When LiCaRuGa3 (space group R3m) is calculated with optB88-vdW (remark: doubtful: it includes the strain energy of another functional's geometry), the enthalpy of mixing ΔH_mix from the R3̄m end members Ca₂RuGa₃ and Li₂RuGa₃ is -1.145 meV per atom.